DFT results

| Crystal | Symmetry | Case | Method | Remark | Result |
|---|---|---|---|---|---|
| MgRh₂Pt | P4/mmm | Pb incorporated on the Mg sublattice (Pb_Mg), 1 in every 8 substituted | MACE-MPA-0 (machine-learned potential) | - | substitution energy 1.51 eV |
| Y₄PdCu₂Zn | - | thin (112̄0)-oriented layer, approximately 7 Å thick, {110} in cubic notation | LDA | - | density of states within about 0.2 eV of the Fermi level 0.862 states/eV per atom |
| CoGe₂ | C2/m | (100) slab, 10.8 Å slab | GGA-PBEsol | - | density of states within about 0.2 eV of the Fermi level 0.553 states/eV per atom |
| Ti₂PdCu₂Zn₂ | R3̄m | (101̄1) slab, 7.2 Å slab | GGA-PBEsol | - | magnetic moment 0.00 μB/atom |
| AuAg₅Zn₆ | C2/m | (100) slab, 20.3 Å slab | r²SCAN | doubtful: the k-mesh, or the interpolation on it, may be too coarse | work function 4.65 eV |
| SrLuCuSe₃ | Cmcm | Y incorporated on the Lu sublattice (Y_Lu), 1 in every 6 substituted | HSE | - | lattice constant a 4.067 Å; lattice constant b 13.55 Å; lattice constant c 10.50 Å; mean distance from the doped site to its 6 nearest neighbours 2.859 Å; change in volume per atom 0.449 % |
| Ba₂GaSn₆ | Fm3̄m | (110) slab, 10.8 Å slab | r²SCAN | doubtful: the cell's symmetry or starting geometry may have kept it from a lower structure | surface energy 0.40 J/m2 |
| PbCd5S3Te3 | Cm | neutral S-on-Te antisite (next to 4 Cd), 36-atom cell, from the pure elements | r²SCAN+rVV10 | - | formation energy -0.39 eV |
| Cr3Si-type Mo₃Al | - | Bi incorporated on the Mo sublattice (Bi_Mo), 1 in every 24 substituted | r²SCAN | - | substitution energy 4.09 eV |
| ordered SnSe₀.₇₅S₀.₂₅Te | Cm | - | r²SCAN | doubtful: it includes the strain energy of another functional's geometry | formation energy -0.25 eV/atom |
| Ba3Ti3PO8 | P1 | far pair | vdW-DF3-opt2 | doubtful: it includes the strain energy of another functional's geometry | interaction energy of the pair (negative for attraction) -0.972 eV |
| CaCo₄As₂ | - | thin (100)-oriented layer, ~14 Å thick, indexed on the ordered crystal's axes, outermost As replaced by P | GGA-PBEsol | - | mean distance to the nearest neighbour 2.368 Å; height between the outermost atoms 13.91 Å; distance from a replaced site to the nearest atom of the rest of the film 2.087 Å |